Computed values

r²SCAN gives monoclinic ordered Hf<sub>0.25</sub>Zr<sub>0.75</sub>Ge<sub>0.5</sub>Si<sub>1.5</sub> in C2 a DOS within ~0.4 eV of E<sub>F</sub> of 0.300 states/eV per atom.

revTPSS predicts that a neutral Ta vacancy in TaVN2 in P-6m2 (36-atom cell) (remark: doubtful: the average over energy may be far from the value at the Fermi level itself, and can even change the other way) has a DOS within ~0.4 eV of E<sub>F</sub> of 0.244 states/eV per atom.

r²SCAN predicts that trigonal ordered Sn<sub>0.125</sub>Si<sub>0.875</sub> in P3m1 has a DOS within ~0.4 eV of E<sub>F</sub> of 0.076 states/eV per atom.

GGA-PBE gives Ge<sub>C</sub> (next to 6 Ti) in trigonal Ti<sub>3</sub>NbAl<sub>2</sub>C<sub>2</sub> in P3m1 (with 12.5% germanium) a DOS within ~0.4 eV of E<sub>F</sub> of 0.425 states/eV per atom.

GGA-PBE predicts that V<sub>O</sub> (q = 0) (site 4 of 4) in orthorhombic Re<sub>2</sub>MoO<sub>9</sub> in Cmmm (24 atoms/cell) (remark: doubtful) has a DOS within ~0.4 eV of E<sub>F</sub> of 0.381 states/eV per atom.

GGA-PBE gives N<sub>i</sub> (q = 0) in rock-salt YS (32 atoms/cell) a DOS within ~0.4 eV of E<sub>F</sub> of 0.417 states/eV per atom.

GGA-PBE predicts that Co substituting for Ni in TiNiSi2 in P4/mmm (1 in 8) has a DOS within ~0.4 eV of E<sub>F</sub> of 0.543 states/eV per atom.

GGA-PBE predicts that V<sub>N</sub> (q = 0) (site 1 of 5) in trigonal GaB<sub>5</sub>N<sub>5</sub>P in P3m1 (48 atoms/cell) has a DOS within ~0.4 eV of E<sub>F</sub> of 0.049 states/eV per atom.

GGA-PBE predicts that Fe<sub>Ru</sub> in cubic TaRu<sub>3</sub> in Pm-3m (1/24 substitution) has a DOS within ~0.4 eV of E<sub>F</sub> of 1.111 states/eV per atom, a spin polarization P close to the Fermi level of -2.93 %, a total magnetization of the cell of 1.714 μ_B and a largest atomic spin magnetic moment of 2.011 μ_B.

DFT-LDA predicts that monoclinic AgCu<sub>4</sub>Al<sub>5</sub> in Cm has a DOS within ~0.4 eV of E<sub>F</sub> of 0.203 states/eV per atom.

SCAN predicts that orthorhombic ordered Hf<sub>0.25</sub>Ti<sub>0.75</sub>Si<sub>2</sub> in Amm2 has a DOS within ~0.4 eV of E<sub>F</sub> of 0.254 states/eV per atom.

GGA-PBE predicts that MgRuSn4 in I4/mcm (remark: doubtful) has a DOS within ~0.4 eV of E<sub>F</sub> of 0.235 states/eV per atom.

TPSS gives Al substituting for Zn in Be4PdZn in F-43m (1 in 4) a DOS within ~0.4 eV of E<sub>F</sub> of 0.145 states/eV per atom.

BLYP gives a neutral B vacancy in WMoB in P3m1 (27-atom cell) a DOS within ~0.4 eV of E<sub>F</sub> of 0.521 states/eV per atom.

GGA-PBEsol gives monoclinic Hf<sub>2</sub>Zr<sub>2</sub>Nb<sub>2</sub>C<sub>3</sub>N<sub>3</sub> in Pm a DOS within ~0.4 eV of E<sub>F</sub> of 0.268 states/eV per atom and a Hf<sub>4</sub>Nb<sub>2</sub>C<sub>3</sub>N<sub>3</sub>–Zr<sub>4</sub>Nb<sub>2</sub>C<sub>3</sub>N<sub>3</sub> mixing energy (Pm endmembers as reference) of 3.223 meV per atom.

GGA-PBEsol gives In<sub>Al</sub> (site 1 of 4) in monoclinic NaZrAl<sub>4</sub> in Pm (1/16 substitution) a DOS within ~0.4 eV of E<sub>F</sub> of 0.480 states/eV per atom.